Simulation summary

Q: What does DFT-PBE give for BaLa2Au3Ge3 in P-6m2, No. 187 (no spin)?
A: The formation enthalpy is -0.82 eV/atom.

Q: What does r2SCAN+rVV10 give for 1T-Lu2CCl2 in P-3m1, No. 164?
A: The formation enthalpy is -1.88 eV/atom.